Computed values

Calculations on Ag on C's site in C [Fd-3m] (charge +2, spin 1/2, about C3v symmetry, nucleus: C with 4 C at 1.49 to 1.56 Å and 1 Ag at 2.53 Å, 1.49 Å from the atom with the most spin, mean of 3 alike) with HSE06 yield an A(¹³C) principal value (smallest in magnitude) of -17.3 MHz, a middle principal component of the carbon-13 HFC tensor (ordered by magnitude) of -21.3 MHz, an A(¹³C) principal value (largest in magnitude) of -23.3 MHz and a core spin-polarisation contribution to the ¹³C Fermi contact term of 1.20 MHz.
With HSE06, we obtain for a nearest-neighbor Mg_Si–C_i pair in 4H-SiC (4H polytype, charge -1, spin 1/2, on the quasi-cubic site of Si, about Cs symmetry, nucleus: C with 3 Si at 1.82 Å and 1 Mg at 2.05 Å, 2.95 Å from the atom with the most spin, mean of 2 alike) an A(¹³C) principal value (smallest in magnitude) of 6.47 MHz, a middle principal component of the carbon-13 HFC tensor (ordered by magnitude) of 6.68 MHz, an A(¹³C) principal value (largest in magnitude) of 10.6 MHz and a core spin-polarisation contribution to the ¹³C Fermi contact term of -0.85 MHz.